Computed values

β-gallium sesquioxide (space group C2/m), manganese-on-gallium substitution (MnGa), charge 0, spin 2, on the Ga site with 6 O at a mean 2.00 Å, about C1 symmetry, nucleus: Ga with 6 O at 1.94 to 2.07 Å, 3.06 Å from the atom with the most spin, mean of 2 alike by r²SCAN on HSE06 geometries (remark: the isotropic part lacks core polarization; in a test radical the isotropic part was over 25% off the all-electron value) => ⁶⁹Ga isotropic hyperfine coupling 11.7 MHz, dipolar hyperfine coupling T(⁶⁹Ga) (A∥ = A_iso + 2T) 0.79 MHz
wurtzite GaN (space group P63mc), Co on Ga's site, charge -1, spin 3/2, about C3v symmetry, nucleus: Ga with 4 N at 1.91 to 1.96 Å, 3.18 Å from the atom with the most spin, mean of 6 alike by r²SCAN on HSE06 geometries (remark: the isotropic part lacks core polarization; in a test radical the isotropic part was over 25% off the all-electron value) => ⁶⁹Ga isotropic hyperfine coupling 2.19 MHz, dipolar hyperfine coupling T(⁶⁹Ga) (A∥ = A_iso + 2T) -0.52 MHz